r²SCAN predicts that CaSeO4 (I41/a) has a formation energy per atom of -1.8 eV/atom. When CaSeO4 (phase not stated) is measured, the formation enthalpy is -265.25 kcal/mol, or -1.9171 eV/atom (298 K).
GGA-PBE predicts that V3O5 (Cmcm, no. 63) has a magnetic moment per atom of 0.6 Bohr magnetons per atom.